Computed values

MgH6Cu3O6Cl2 in #164, Cl_i×, 36-atom host supercell, chemical potentials taken from the elemental phases
functional: DFT-LDA
remark: doubtful: it includes the strain energy of another functional's geometry
E_form: -1.78 eV

AlNaPH in #186, Cu_i×, supercell size: 72 atoms
functional: DFT (r2SCAN)
remark: doubtful
total magnetic moment per cell: 0.157 Bohr magnetons
largest single-site spin moment (m_max): 0.001 Bohr magnetons

TiHf2Se6, vanadium substituting for Ti in a sheet, sublattice concentration 1/4
functional: DFT (PBEsol)
remark: doubtful: the moment doesn't fit the electron count, so bands are partly filled on this k-mesh
calculated HOMO-LUMO gap: 0.000 eV

Cu4AgCo in #99
functional: EAM (force field)
single-crystal elastic constant C44: 58.10 GPa
Poisson's ratio from the Hill-averaged bulk and shear moduli: 0.363
polycrystalline longitudinal elastic wave velocity v_l: 4.253 km s⁻¹
transverse elastic wave velocity in the polycrystal: 1.971 km s⁻¹
Debye temperature derived from elastic moduli: 282.0 K

SnZn2Ag2 in #127, (100)-oriented surface, thickness t = 11.8 Å
functional: HSE12s
remark: doubtful: it includes the strain energy of another functional's geometry
surface energy σ: 0.44 J/m2

BiLa14Mg in #123, La_i×, supercell size: 32 atoms
functional: DFT-LDA
average DOS within approximately ±0.4 eV of the Fermi level: 1.396 states/eV per atom

TaNi3 in P63/mmc, Nb substituting for Ta, 1 in 6
functional: DFT (r2SCAN)
average DOS within approximately ±0.4 eV of the Fermi level: 0.503 states/eV per atom

V2NbZrGe2 in #99, Cr_Nb, sublattice concentration 1/4
functional: DFT (r2SCAN)
substitution energy: 1.54 eV